Simulation summary

Task: estimate the r²SCAN ΔSCF result for low-density amorphous InGaZnO4 (4.75 g/cm³) (defect-free, quenched sample 5) (remark: such values missed their lab check; a learned potential made the glass).
Answer: change in the mean O 1s − In 3d binding energy difference relative to crystalline In2O3 0.17 eV, shift in the mean binding-energy separation (O 1s minus Ga 2p) with respect to crystalline β-Ga2O3 -0.15 eV and change in the mean O 1s − Zn 2p binding energy difference relative to crystalline ZnO -0.22 eV